trigonal lead magnesium sulfide Pb₃Mg₅S₈ (space group P3m1, #156); r2SCAN; theoretical density: 3.901 g/cm3; average nearest-neighbor distance ⟨dNN⟩: 2.535 Å; lattice parameter along the a axis: 4.093 Å; lattice parameter c: 29.33 Å; average nearest-neighbor distance at the 4-coordinate Mg site: 2.463 Å
tetragonal intermetallic Y₂PdMn₃Ga₄ (space group P4̄m2, #115); r2SCAN; theoretical density: 6.493 g/cm3; average nearest-neighbor distance ⟨dNN⟩: 2.632 Å; lattice parameter along the a axis: 4.177 Å; lattice parameter c: 10.67 Å; average distance from the Mn site to the atoms in its nearest-neighbour shell: 2.520 Å
tetragonal intermetallic Ta₅Mn₄Ni (space group P4/mmm, #123); r2SCAN; theoretical density: 13.88 g/cm3; average nearest-neighbor distance ⟨dNN⟩: 2.633 Å; lattice parameter along the a axis: 3.051 Å; lattice parameter c: 15.20 Å; average nearest-neighbor distance at the 8-coordinate Ni site: 2.652 Å
rhombohedral LaGe₂BiO₆ (space group R3̄m, #166); r2SCAN; theoretical density: 5.273 g/cm3; average nearest-neighbor distance ⟨dNN⟩: 2.009 Å; lattice parameter along the a axis: 6.373 Å; lattice parameter c: 15.82 Å; average nearest-neighbor distance at the 3-coordinate Ge site: 1.936 Å